Computed values

According to r2SCAN meta-GGA, InCrFBrCl (Pmm2) (superlattice with 2/2 periodicity) has a mean interatomic distance between chlorine and its 2 nearest neighbouring atoms of 2.608 angstrom.